TaW2Mo3 intermetallic in Pm, +1.5% strain along the [100] axis, no transverse cell relaxation / GGA-PBEsol / mean distance to the nearest neighbour: 2.712 Å / shortest distance from Mo to its first shell of neighbours: 2.686 Å / longest distance from Mo to its first shell of neighbours: 3.236 Å
Cu4ICl3 in P-43m, -1% isotropic strain within the (111) plane / r²SCAN / hole mass (harmonic mean over directions): 0.843 m_e / energy relative to the unstrained cell: 1.105 meV/atom / mean in-plane stress, positive in tension: -0.704 GPa
WTiO4 (tungsten titanium oxide) in P-6m2 / PBE+D3(BJ) / density: 7.178 g/cm³ / mean distance to the nearest neighbour: 2.021 Å / lattice constant a: 2.846 Å / lattice constant c: 9.756 Å / mean distance from the Ti site to its 6 nearest neighbours: 1.994 Å
HfSnO4 (hafnium tin oxide) in Cmmm / PBE0@PBE / computed smallest direct gap: 4.651 eV